We ran ωB97M-V//ωB97X-D3(BJ) on the gas-phase dissociation AlMe2(OiPr) → AlMe(OiPr) + CH3 (remark: not checked against measurements) and found that its 0 K bond dissociation energy is 3.64 eV.
We ran r²SCAN-D4//ωB97X-D3(BJ) on the unimolecular decomposition of CF2ClCF2Cl(g) to CF2ClCF2(g) and Cl(g) (parent molecule: 1,2-dichlorotetrafluoroethane) (remark: not checked against measurements) and found that its 0 K bond dissociation energy is 3.43 eV.
We ran PBE0-D3(BJ)//ωB97X-D3(BJ) on the gas-phase dissociation SiH3(nPr) → SiH2(nPr) + H (remark: not checked against measurements) and found that its 0 K bond dissociation energy is 3.72 eV.
We ran B2GP-PLYP-D3(BJ)//ωB97X-D3(BJ) on the gas-phase dissociation AlMe(CF3) → Al(CF3) + CH3 (remark: not checked against measurements) and found that its 0 K bond dissociation energy is 1.81 eV.
When the gas-phase dissociation TeHPh → TePh + H is calculated with r²SCAN-D4//ωB97X-D3(BJ) (remark: not checked against measurements), the 0 K bond dissociation energy is 2.55 eV.
When the unimolecular decomposition of BH2Br(g) to BHBr(g) and H(g) is calculated with PBE0-D3(BJ)//ωB97X-D3(BJ) (remark: not checked against measurements), the 0 K bond dissociation energy is 4.26 eV.
We ran CCSD(T)//ωB97X-D3(BJ) on the unimolecular decomposition of CuH2(g) to CuH(g) and H(g) (remark: not checked against measurements) and found that its 0 K bond dissociation energy is 1.21 eV.
When the gas-phase dissociation RuHF → RuF + H is calculated with CCSD(T)//ωB97X-D3(BJ) (remark: not checked against measurements; a ground state's spin is unsure), the 0 K bond dissociation energy is 2.86 eV.
When the gas-phase dissociation Cu(NMe2) → Cu + NMe2 is calculated with B2GP-PLYP-D3(BJ)//ωB97X-D3(BJ) (remark: not checked against measurements), the 0 K bond dissociation energy is 1.93 eV.
We ran ωB97M-V//ωB97X-D3(BJ) on the gas-phase dissociation CoCp(CO)2 → Co(CO)2 + Cp (remark: not checked against measurements; unsure, as CCSD(T) disagrees) and found that its 0 K bond dissociation energy is 3.33 eV.
When the gas-phase dissociation WCl5(NCMe) → WCl5 + MeCN (NCMe: acetonitrile) is calculated with B2GP-PLYP-D3(BJ)//ωB97X-D3(BJ) (remark: not checked against measurements), the 0 K bond dissociation energy is 0.91 eV.
When the gas-phase dissociation OCH3 → HCHO + H (parent molecule: methoxy radical) is calculated with CCSD(T)//ωB97X-D3(BJ) (remark: not checked against measurements), the 0 K bond dissociation energy is 0.85 eV.
When the gas-phase dissociation WO2I2 → WOI2 + O is calculated with B2GP-PLYP-D3(BJ)//ωB97X-D3(BJ) (remark: not checked against measurements), the 0 K bond dissociation energy is 7.30 eV.
When the gas-phase dissociation Ti(NH2)(NMe2)2 → Ti(NH2)(NMe2) + NMe2 is calculated with PBE0-D3(BJ)//ωB97X-D3(BJ) (remark: not checked against measurements; a structure keeps a stray imaginary mode), the 0 K bond dissociation energy is 3.45 eV.
We ran B2GP-PLYP-D3(BJ)//ωB97X-D3(BJ) on the reaction Fe(C2H4)(CO)4(g) → Fe(CO)4(g) + C2H4(g) (remark: not checked against measurements; the double hybrid and the other functionals disagree; a ground state's spin is unsure; spin-contaminated) and found that its 0 K bond dissociation energy is 2.60 eV.
We ran PBE0-D3(BJ)//ωB97X-D3(BJ) on the gas-phase dissociation GeMe2I → GeMe2 + I (remark: not checked against measurements; a structure keeps a stray imaginary mode) and found that its 0 K bond dissociation energy is 2.09 eV.